DFT results

Formula, Symmetry, Functional, Remark, Alloy formation enthalpy from the Cmc21 parent compounds Cs2SeS2 and Cs2SeTe2 [meV per atom]
triclinic Cs4SSe2Te3, P1, LDA, doubtful: it includes the strain energy of another functional's geometry, 13.44